Q: What does B3LYP-D4/C-PCM with no outer waters give for aqueous [Al(C6H4O2)2(H2O)2]⁻ (octahedral, singlet, ligand bound by 4 phenolic O; ligand, in any protonation state: catecholate)?
A: The bond length from Al to the ligand's phenolic O is 1.859 Å and the aluminum–water bond length is 2.069 Å.

Q: What does r2SCAN+rVV10 give for pseudomorphic Nb on W(100) (remark: this method missed its lab check on wetting; the slab's magnetism may be an artefact)?
A: The wetting energy per atom for monolayer 1 (relative to unstrained bulk metal, negative if wetting is favorable) is -1.02 eV, the formation energy per atom of monolayer 2 relative to the unstrained bulk metal is -0.06 eV, the formation energy per atom of monolayer 3 relative to the unstrained bulk metal is -0.09 eV, the formation energy of the first monolayer per unit area, from the bulk metal and the bare substrate is -1.63 J/m², the Eb per atom at 1 ML vs. free atoms (positive = bound) is 7.78 eV and the burial energy per atom of the first monolayer, below the substrate's top layer is 0.99 eV.

Task: estimate the harmonic transition-state theory on optB88-vdW//rev-vdW-DF2 result for the conversion of adsorbed NiCl₂ and adsorbed hydrogen into adsorbed NiCl and adsorbed HCl on Al/Ni-terminated NiAl(110) (remark: the same calculation in rev-vdW-DF2 missed its lab check on barriers).
Answer: 200 °C forward rate constant per site at unit coverages, log10(k/s⁻¹) -1.3, 300 °C forward rate constant per site at unit coverages, log10(k/s⁻¹) 1.4, 400 °C forward rate constant per site at unit coverages, log10(k/s⁻¹) 3.3 and log10 of the backward rate constant in site⁻¹ s⁻¹ at 300 °C and unit coverages 10.8

Task: estimate the HSE06 result for an O vacancy in the interface region of SiO₂ on Si(001), model 2 (2.5 Å from interface 1 in a-SiO₂, coordinated by 2 Si) (remark: one site in one model; shallow levels aren't counted).
Answer: thermodynamically stable charge state across the entire band gap of Si 0.00 e